Calculations on MgVP₂O₇ (P1̄) with r²SCAN+U shifted to the HSE06 gap yield a n∞ of 1.68, an electronic part of the relative permittivity (εel) of 2.83, a n(589 nm) of 1.70, a birefringence Δn at long wavelengths of 0.034, a double refraction for 589 nm light of 0.037 and a V-number of 64.

Calculations on Rb₄PuF₁₀ (P4/m) with r²SCAN shifted to the HSE06 gap yield a n∞ of 1.50, an electronic part of the relative permittivity (εel) of 2.24, a n(589 nm) of 1.51, a birefringence Δn at long wavelengths of 0.067, a double refraction for 589 nm light of 0.078 and a V-number of 38.